r2SCAN+rVV10 run on cubic LaPd3(110) grown on tetragonal Ca2ZnN2(001) (remark: this method failed a lab check: work of separation) finished: work of separation = 1.65 J/m²
DFT-r2SCAN run on Cd3Co/a-ZrO2 (remark: a learned potential made the glass) finished: work function of the parted electrode = 3.870 eV, unrelaxed work of separation = 0.581 J/m²
a dielectric-dependent hybrid + SOC run on BaTiO3/PbSnO3 heterojunction grown on PbSnO3(001) finished: hole barrier from the first layer into the second = -0.266 eV, calculated first layer's gap = 3.064 eV, calculated second layer's gap = 3.003 eV
r2SCAN with hybrid band edges run on a-Al0.9Si0.1O0.94N0.4/4H-SiC (remark: a learned potential made the glass) finished: hole barrier = 1.551 eV
r2SCAN+rVV10 with HSE06 band edges run on Mg(0001) on AlN(11−20) finished: electron barrier = 2.50 eV [expt.: Mg on AlN: Schottky barrier for electrons 1.64 eV (film, counter-electrode)]
DFT-r2SCAN run on Y3Re on amorphous HfO2 (remark: a learned potential made the glass) finished: work function of the parted electrode = 3.014 eV
r2SCAN+rVV10 with HSE06 band edges run on Pt(001) on HfO2(111) (baddeleyite structure) finished: electron barrier = 2.59 eV [expt.: Pt on HfO2: Schottky barrier for electrons 3.3 eV (film, from band gap minus valence band offset, XPS)]
r2SCAN+rVV10 run on P63/mmc Hf(10-11) on P63/mmc InGaO3(10-10) (remark: this method failed a lab check: work of separation) finished: work of separation = 4.57 J/m²
r2SCAN+rVV10 run on L21 Co2FeAl(100) grown on orthorhombic Ba5Sb4(100) (remark: this method failed a lab check: work of separation) finished: work of separation = 2.07 J/m²
DFT-r2SCAN run on F as an interstitial at the interface of TiSi(111) on Si(001), 0.56×10¹⁴ per cm² (remark: another sort of site lies lower; a nearly equal site gives another shift; an idealized interface; this method failed its lab check) finished: segregation energy (from the interior of Si) = -1.96 eV, segregation energy (from the interior of TiSi) = -2.68 eV, shift of the electron barrier (doped less clean) = -0.03 eV
r2SCAN+rVV10 run on trigonal HfS2(0001) grown on rhombohedral Ca2AsI(10-14) finished: work of separation = 0.39 J/m², shortest distance across = 3.05 Å, interface dipole = 1.02 eV
r2SCAN with HSE06 band edges run on Zr5Ge3 on InP(001) (remark: this method failed its lab check) finished: electron barrier = 0.44 eV, hole barrier = 0.90 eV
DFT-r2SCAN run on Ta3Hf/a-ZrO2 (remark: a learned potential made the glass) finished: work function of the parted electrode = 3.781 eV, unrelaxed work of separation = 3.849 J/m²
DFT-r2SCAN run on film of NbAu2 on ZnO(10-10) finished: interface energy = 0.25 J/m²
r2SCAN+rVV10 run on rock-salt TbAs(100) grown on hexagonal Mo2GaC(10-12) finished: work of separation = 1.79 J/m², shortest distance across = 2.70 Å, contact potential = -0.03 eV
r2SCAN+rVV10 with dielectric-dependent hybrid r2SCAN band edges run on cubic InP(110)/chalcopyrite CuAlTe2(110) heterojunction, lattice match 3 (remark: this method missed its lab check) finished: valence offset (film less substrate) = -0.41 eV, conduction offset (film less substrate) = -1.11 eV
r2SCAN+rVV10 run on TaN(10-11) (P-6m2) grown on monoclinic Pb2O3(100) finished: shortest distance across = 1.94 Å, interface dipole = -0.08 eV
r2SCAN+rVV10 run on Fm-3m TiN(100) on P-3m1 CaI2(0001) (remark: this method failed a lab check: work of separation) finished: work of separation = 0.30 J/m²
r2SCAN+rVV10 run on I41md NbP(101) on Cm B4C(010) finished: shortest distance across = 1.83 Å, interface dipole = 0.16 eV
r2SCAN with HSE06's opening run on amorphous SiO2/largely crystalline HfO2 with a mixed oxide layer of 50% Sn and 50% Te (remark: a learned potential made the glass) finished: calculated slab gap = 3.861 eV
HSE06 + SOC run on GaSb/In0.1875Al0.625Ga0.1875Sb heterojunction grown on InAs(001) finished: electron barrier from the first layer into the second = 0.366 eV, hole barrier from the first layer into the second = 0.209 eV, calculated first layer's gap = 0.610 eV, calculated second layer's gap = 1.186 eV
r2SCAN with HSE06 band edges run on film of PdZn on α-Ga2O3(0001) (remark: this method failed its lab check) finished: electron barrier = 1.27 eV, hole barrier = 3.35 eV
r2SCAN+rVV10 with HSE06 band edges run on cubic ZrO2(111)/tetragonal MgF2(100) heterojunction finished: valence offset (film less substrate) = 3.13 eV, conduction offset (film less substrate) = -1.50 eV
r2SCAN+rVV10 run on monolayer PtS2 stacked on monolayer ZrNBr finished: binding energy = 13.94 meV/Å², spacing = 3.427 Å, interface dipole = 0.099 eV
r2SCAN+rVV10 run on Fd-3m LaMg2(110) on I-43d Bi4Si3O12(110) (remark: this method failed a lab check: work of separation) finished: work of separation = 3.35 J/m²
r2SCAN+rVV10 run on Cu(001) on HfO2(110) (polar orthorhombic hafnia structure) (remark: this method failed a lab check: a work of adhesion's change between two substrates) finished: work of separation = 1.56 J/m², work of adhesion (at most twice the metal's surface energy) = 1.56 J/m², contact angle = 103 degrees
r2SCAN with HSE06 band edges run on crystalline RuTc on amorphous ZrO2 with 2 O/nm² between them (remark: a learned potential made the glass; doubtful) finished: hole barrier = 3.566 eV
r2SCAN with HSE06 band edges run on Os3Ru/a-HfO2 (remark: a learned potential made the glass; doubtful) finished: hole barrier = 3.437 eV
r2SCAN+rVV10 run on tetragonal Nb3Si2(100) grown on hexagonal CdSe(10-10) finished: shortest distance across = 2.59 Å, interface dipole = -1.09 eV
r2SCAN+rVV10 run on Co(0001) on corundum-type In2O3(11−20) (remark: this method failed a lab check: a work of adhesion's change between two substrates) finished: work of separation = 2.06 J/m², work of adhesion (at most twice the metal's surface energy) = 2.06 J/m², contact angle = 101 degrees
DFT-r2SCAN run on amorphous Zr0.8Al0.2O1.9 on 4H-SiC (remark: a learned potential made the glass) finished: insulator density = 4.822 g/cm³, insulator's optical permittivity = 4.134
r2SCAN+rVV10 with HSE06 band edges run on tetragonal ThOSe(001)/tetragonal InGaP2(001) [zincblende (100)] heterojunction finished: valence offset (film less substrate) = -0.92 eV, conduction offset (film less substrate) = -1.38 eV